First-principles data

crystal, functional, remark, segregation energy from its most stable site in bulk Cu (negative if bound) [eV]
Al transport along the Σ9 (114) symmetric [11̄0]-tilt grain boundary in face-centered cubic Cu, DFT (PBEsol), the same calculation in r2SCAN missed its lab check, -0.11